| compound | space group | case | functional | remark | result |
|---|---|---|---|---|---|
| gas-phase ion-pair formation e⁻ + RhCp(C2H4)(CO) → RhCp(CO)⁻ + C2H4⁺ + e⁻ | - | - | ωB97M-V//ωB97X-D3(BJ) | not checked against measurements | thermochemical threshold energy at 0 K 10.68 eV |
| the reaction Ir(CH2CHCH2)* → Ir* + CH2CHCH2* on Si-terminated IrSi(011) (axes b < a < c) | - | - | RPBE//rev-vdW-DF2 | this method puts whole depositions too far uphill | reaction energy (each species adsorbed separately) 0.91 eV |
| adsorbate-free Cu2O(111) | - | ordered monolayer of the carboxylic acid C13H23F3O2 (R-COOH → RCOO* + H*, R = 12,12,12-trifluorododecyl, H* on a surface anion), 2.15 molecules/nm², 2 per cell | rev-vdW-DF2 | a non-stoichiometric surface may be more stable; protons moved, so the layer isn't quite the equation's product; includes a rearrangement of the surface | number of gauche bonds in the tails 0 per cell; mean number of bonds to the surface 1 per molecule; mean bond length from the molecule's O to the surface's Cu 1.87 Å |
| columbium carbide | Fm-3m | interstitial tungsten diffusion | optB86b-vdW on r²SCAN geometries | not checked against measurements | migration barrier (in all three dimensions) 0.35 eV; solution energy at the highest saddle (against bulk W) 10.52 eV |
| amorphous In-Ga-Zn-O (In:Ga:Zn = 10:1:1) | - | In atom (bonded to 6 O; 3.54 Å from the defect) at an O vacancy holding one H (charge -1; as H on metal; the missing O was bonded to 4 In; nearest metals In at 2.2 Å, In at 2.2 Å, In at 2.2 Å, In at 2.3 Å and In at 3.6 Å) | DFT-r2SCAN | such values missed their lab check, which had only other elements; a learned potential made the glass; it may ionize in a larger cell; metals trap two of the electrons, and in HSE06 such forms are almost never as stable as charge +1 | quadrupole coupling C_Q of ¹¹⁵In -226 MHz; field-gradient asymmetry η 0.45 |
| non-crystalline Si3N4 with 4.3 surface NH2 and 4.3 surface NH per square nanometer | - | reaction [C6H5S]* + MoCl5 → Cl* + [C6H5S]MoCl4 at a full inhibitor layer of benzenethiol (bound by PhSH + NH2* → C6H5S* + NH3; 3.4 per nm²), less one molecule per cell,, slab cell with a surface area of 1.16 nm² | HSE06-D3(BJ)//r²SCAN+rVV10 | not checked against measurements; its edge-sharing tetrahedra may be unusually reactive; its electronic state is in doubt; one patch of a glass that a learned potential made; the slab has a lower form | reaction energy (from the separated reactants to the adsorbed products) -1.52 eV |
| MgO | Fm-3m | N on O's site, in its lowest form at each charge | DFT-HSE06 | the supercell may bias an open shell's anisotropy; not checked against measurements | change in formation energy at a hydrostatic volume change of -1.5% (charge +1, Fermi level at the valence band top) 69 meV; change in formation energy at a hydrostatic volume change of +1.5% (charge +1, Fermi level at the valence band top) -68 meV; change in formation energy at -2% biaxial strain in the (001) plane in the most favourable orientation (charge +1, Fermi level at the valence band top) 171 meV; change in formation energy at +2% biaxial strain in the (001) plane in the most favourable orientation (charge +1, Fermi level at the valence band top) -109 meV; change in formation energy at -1% strain under uniaxial stress along [110] in the most favourable orientation (charge +1, Fermi level at the valence band top) 31 meV; change in formation energy at +1% strain under uniaxial stress along [110] in the most favourable orientation (charge +1, Fermi level at the valence band top) -9 meV |
| SiO2/strained-Si0.75Ge0.25(001) (in-plane lattice constant of Si) | - | Si vacancy (charge -1; spin moment 1 μB; 4.8 Å into the Si0.75Ge0.25 from the interface; nearest its centre are Si at 1.8 Å, Ge at 2.0 Å and Si at 2.0 Å) in a stack | PBEsol on HSE06 geometries | atoms' shifts narrowly missed their lab check; one small model of the interface; the alloy is an ordered stand-in | initial-state Ge 2p binding-energy shift caused by the defect (one atom 3.7 Å from the defect's centre) -0.43 eV; initial-state Si 2p binding-energy shift caused by the defect (one atom 3.7 Å from the defect's centre, the lower in value of 2 sorts there) -0.38 eV; initial-state Si 2p binding-energy shift caused by the defect (one atom 3.7 Å from the defect's centre, the higher in value of 2 sorts there) -0.28 eV; initial-state Si 2p binding-energy shift caused by the defect (mean over 2 atoms 3.8 Å from the defect's centre) -0.33 eV; initial-state Ge 2p binding-energy shift caused by the defect (one atom 3.8 Å from the defect's centre) -0.23 eV; initial-state Ge 2p binding-energy shift caused by the defect (one atom 3.9 Å from the defect's centre, the lower in value of 2 sorts there) -0.42 eV |
| parallel bilayer of Bi2Se3 on InSe in AbbA AbCaB stacking | - | sites labeled bottom to top, uppercase for anions and lowercase for cations, strained to the same lattice parameter | rev-vdW-DF2 | not checked against measurements | electrostatic potential step (vacuum above minus below) -26.2 mV |
| gas-phase dissociative ionization e⁻ + SiMeF3 → SiF3 + CH3⁺ + 2 e⁻ | - | - | r²SCAN-D4//ωB97X-D3(BJ) | not checked against measurements | thermochemical threshold energy at 0 K 14.20 eV |
| 4H-carborundum | - | fluorine-oxygen pair (F_i–O_C), 4H polytype, charge 0, spin 1/2, on the quasi-cubic site of C, about Cs symmetry, nucleus: Si with 3 C at 1.84 to 1.85 Å and 1 F at 1.98 Å, with the most spin | PBEsol on HSE06 geometries | the isotropic part lacks core polarization | isotropic ²⁹Si hyperfine coupling a -57.7 MHz; axial ²⁹Si hyperfine coupling b (A∥ = a + 2b) -37.0 MHz |
| elemental silicon | - | selenium-germanium pair (Se_Si–Ge_Si), charge state 0 | DFT-r2SCAN | such values missed their lab check; one k-point can split like atoms by about 0.3 eV; the frozen core may make Si's shifts 10 to 20% too large | initial-state Si 2p binding-energy shift from the perfect crystal (mean over 3 atoms 3.0 Å from the defect's centre) 0.14 eV; initial-state Si 2p binding-energy shift from the perfect crystal (mean over 2 atoms 3.2 Å from the defect's centre, the lower in value of 2 sorts there) 0.50 eV; initial-state Si 2p binding-energy shift from the perfect crystal (one atom 3.2 Å from the defect's centre, the higher in value of 2 sorts there) 0.65 eV; initial-state Si 2p binding-energy shift from the perfect crystal (mean over 4 atoms 4.1 Å from the defect's centre) 0.12 eV; initial-state Si 2p binding-energy shift from the perfect crystal (mean over 3 atoms 4.8 Å from the defect's centre) 0.02 eV; initial-state Si 2p binding-energy shift from the perfect crystal (mean over 3 atoms 5.0 Å from the defect's centre) 0.08 eV |
| *SiCl3 → *SiCl2 + *Cl over Co(0001) | - | - | optB88-vdW//rev-vdW-DF2 | not checked against measurements | reaction energy (each species adsorbed separately) -0.55 eV |
| AlMe3 adsorbed on α-cristobalite SiO2(101) with 4.9 Cl per nm² | - | molecular adsorption, coverage 0.61 nm⁻² | r²SCAN+rVV10 | at best metastable, as a reacted form is lower in r2SCAN+rVV10 | net Bader charge on the adsorbate 0.01 e; vacuum level shift on adsorption 0.13 eV |
| bare ruthenium(0001) | - | reaction C2H5S* → C2H5* + S* at a full inhibitor layer of ethanethiol (bound by EtSH → C2H5S* + ½ H2; 6.3 per nm²), slab cell with a surface area of 1.57 nm² | transition-state theory on optB88-vdW//r²SCAN+rVV10 | r2SCAN+rVV10 missed its lab check on layers' densities and losses; its electronic state is in doubt | Arrhenius activation energy of the forward reaction (250 °C) 0.81 eV; log10 of the rate constant of the forward reaction in s⁻¹ (250 °C) 5.3; log10 of the forward rate per site in s⁻¹, ignoring the reverse reaction (250 °C) 5.3 |
| fcc-Ir(111)/melt-quenched-TaN/fcc-Ir(111) stack with a barrier of about 10 Å | - | most stable of 3 small sampled cells, bottom-to-top order, close-packed rows aligned, the two electrodes aligned | LAK + Landauer transport | the same calculation in r2SCAN missed its lab check on sharp joins of pure metals; a learned potential made the glass; the film is partly ordered | specific resistance 7.09 fΩ m²; mean electron reflection probability 93.0 %; Landauer conductance per area 0.1311 ×10¹⁵ S/m² |